Simulation summary

Calculations on NaCdInCl$_6$ (P312, no. 149) with HSE06 yield a calculated smallest direct gap of 4.968 eV.
With MS2, we obtain for KMg4As3 (R-3m) a calculated smallest direct gap of 1.300 eV.
With SCAN, we obtain for tetragonal KZn₄As₃ (No. 123) a calculated smallest direct gap of 0.245 eV.
Calculations on potassium tribromide (KBr$_3$) (R$\bar{3}$m, no. 166) with r2SCAN0 yield a calculated smallest direct gap of 4.478 eV.